Within LDA on r2SCAN+rVV10 geometries, a free-standing HfO2 slab (parent phase: monoclinic P21/c, orientation: (001), cation layers: 6) (2×1 lateral cell (53 Å²), no adsorbates, 1 substitutional Ce at Hf sites, dopants in cation layer 1 from the surface) (remark: the same calculation in r2SCAN+rVV10 missed its lab check) is found to have an E_seg of Ce from mid-film, negative = favorable of -1.317 eV per Ce.